Computed values

- α-cristobalite SiO2(101) with 4.9 single silanols per nm², band of the rock of CH3 bonded to N (mixed with the antisymmetric N-C stretch of CH3 bonded to N; the 2nd highest in wavenumber of 3 such; 8 modes per cell) at the reacting site after the step Zn-O-H* + Hf(NMe2)4 → Zn-O-Hf(NMe2)3* + HNMe2 (earlier: ZnMe2 binds at O-H and loses Me as CH4, then H2O replaces the grafted group's Me with OH, releasing CH4), 1.6 nm² cell: r2SCAN+rVV10 (remark: such values missed their lab check in r2SCAN+rVV10; the product may have lower forms) intensity-weighted band center in the harmonic approximation 1126 cm^-1, vibrational wavenumber in the harmonic approximation with hydrogen exchanged for deuterium 896 cm^-1